Simulation summary

Within r2SCAN ΔSCF, substitutional N in diamond-cubic germanium (at the measured lattice, charge +1, atom: Ge with 1 N at 2.12 Å and 3 Ge at 2.51 Å, 2.1 Å from the defect) (remark: such values missed their lab check; one k-point can split like atoms by about 0.3 eV; less sure, as charge may have moved towards the hole) is found to have a core-level Ge 2p binding-energy shift (relative to the perfect crystal) of 0.78 eV and a final-state (screening) part of the Ge 2p shift (relative to the perfect crystal) of 0.01 eV.